triclinic C6H3F5O3Se (P-1, no. 2) by MACE-MPA-0+D3(BJ) (machine-learned potential) => mean atomic volume 12 Å3/atom
hexagonal Ti3TaAl2N2 (P-6m2, no. 187) by PET-OMat-S (machine-learned potential) => mean atomic volume 13 Å3/atom